First-principles data

orthorhombic PdNiPtSi$_{2}$ [Pmc2$_{1}$, orthorhombic] (-1.2% isotropic strain within the (100) plane) was studied in rev-vdW-DF2, where its N(E) within ~0.2 eV of E$_{F}$ equals 0.146 states/eV per atom.
hexagonal UCuSb [P6$_{3}$/mmc, hexagonal] was studied in HSE06 (remark: doubtful: this method may have relaxed the cell to another structure than the given one), where its N(E) within ~0.2 eV of E$_{F}$ equals 0.458 states/eV per atom.
Within PBEsol, CN2V3W [Imm2] (under biaxial strain of +2.4% in the (010) plane) is found to have a N(E) within ~0.2 eV of E$_{F}$ of 0.638 states/eV per atom, an elastic strain energy of 24.84 meV atom⁻¹ and a mean in-plane normal stress in the tension-positive convention of 16.00 GPa.
tetragonal TaTi [P4/nmm, tetragonal] (+3% equibiaxial strain in (100), other strain components zero) was studied in BEEF-vdW, where its N(E) within ~0.2 eV of E$_{F}$ equals 2.031 states/eV per atom, its mean Fermi velocity ⟨v$_{F}$⟩ equals 2.987 10⁵ m/s, its elastic strain energy equals 26.80 meV atom⁻¹ and its mean in-plane normal stress in the tension-positive convention equals 7.845 GPa.
hexagonal Zr$_{3}$PtNiZnAl$_{3}$ [P$\bar{6}$, hexagonal] was studied in HISS, where its N(E) within ~0.2 eV of E$_{F}$ equals 0.317 states/eV per atom.
PtGe [P63/mmc] (on the lattice of ZrGe) was studied in PBEsol, where its N(E) within ~0.2 eV of E$_{F}$ equals 0.496 states/eV per atom.
BaSrNi2Sn2 [Cm] (+1.5% biaxial strain in the (001) plane) was studied in PBEsol, where its N(E) within ~0.2 eV of E$_{F}$ equals 0.565 states/eV per atom, its elastic strain energy equals 2.408 meV atom⁻¹ and its mean in-plane normal stress in the tension-positive convention equals 1.045 GPa.
FeIr2Al4 [I4/mmm] was studied in PBEsol+SOC, where its N(E) within ~0.2 eV of E$_{F}$ equals 0.301 states/eV per atom.
Within PBEsol, Ta2MoOs [Fm-3m] (+1.5% biaxial strain in the (111) plane) is found to have a N(E) within ~0.2 eV of E$_{F}$ of 0.277 states/eV per atom, a mean Fermi velocity ⟨v$_{F}$⟩ of 4.724 10⁵ m/s, an elastic strain energy of 9.871 meV atom⁻¹ and a mean in-plane normal stress in the tension-positive convention of 6.706 GPa.
Cu3AsS4 [P-43m] (+1% uniaxial strain along [001]) was studied in AM05, where its N(E) within ~0.2 eV of E$_{F}$ equals 0.294 states/eV per atom.
Within LDA, tetragonal Sr$_{3}$Zn [P4/mmm, tetragonal] (+3% isotropic strain within the (001) plane) is found to have a N(E) within ~0.2 eV of E$_{F}$ of 0.732 states/eV per atom, a mean Fermi velocity ⟨v$_{F}$⟩ of 4.013 10⁵ m/s, an elastic strain energy of 7.564 meV atom⁻¹ and a mean in-plane normal stress in the tension-positive convention of 1.141 GPa.
hexagonal Ni$_{2}$SnSb [P$\bar{6}$m2, hexagonal] (+2.25% equibiaxial strain in (11$\bar{2}$0), other strain components zero) was studied in MS1, where its N(E) within ~0.2 eV of E$_{F}$ equals 0.501 states/eV per atom, its mean Fermi velocity ⟨v$_{F}$⟩ equals 6.512 10⁵ m/s, its elastic strain energy equals 14.04 meV atom⁻¹ and its mean in-plane normal stress in the tension-positive convention equals 5.893 GPa.
orthorhombic BaSr$_{2}$Hg$_{4}$ [Immm, orthorhombic] (-4.5% isotropic strain within the (001) plane) was studied in PBEsol, where its N(E) within ~0.2 eV of E$_{F}$ equals 0.668 states/eV per atom, its elastic strain energy equals 16.84 meV atom⁻¹ and its mean in-plane normal stress in the tension-positive convention equals -1.988 GPa.
Within PBEsol, tetragonal La$_{2}$PdCuSb$_{2}$O$_{2}$ [P$\bar{4}$m2, tetragonal] is found to have a N(E) within ~0.2 eV of E$_{F}$ of 0.446 states/eV per atom.
orthorhombic BaCd$_{2}$Al [Cmcm, orthorhombic] (lattice fixed to that of BaZn$_{2}$Al) was studied in r²SCAN, where its N(E) within ~0.2 eV of E$_{F}$ equals 0.437 states/eV per atom.
Within LDA, hexagonal LuAg$_{2}$ [P6/mmm, hexagonal] (lattice fixed to that of LuIn$_{2}$) is found to have a N(E) within ~0.2 eV of E$_{F}$ of 0.748 states/eV per atom and a mean Fermi velocity ⟨v$_{F}$⟩ of 5.308 10⁵ m/s.